Calculated properties

1. Li₂Se₈Ti₅ (C2/m, No. 12): r²SCAN net magnetic moment 0.00 μB per atom